compound; symmetry; case; method; result
SnGe6Si3; No. 8; +2.4% axial strain in the [100] direction; PBEsol; "longest distance from Ge to its first shell of neighbours 2.654 Å; mean transverse strain -0.407 %"
GeSiO4; No. 65; biaxially strained by -1.5% in the (001) plane; PBEsol; "longest distance from Ge to its first shell of neighbours 1.889 Å; strain normal to the (001) plane 0.915 %"
GeHf2O6; No. 21; -; PBE; longest distance from Ge to its first shell of neighbours 1.768 Å
GeSi3O8; No. 12; +2% axial strain in the [001] direction; PBEsol; "longest distance from Ge to its first shell of neighbours 1.918 Å; mean transverse strain -0.590 %"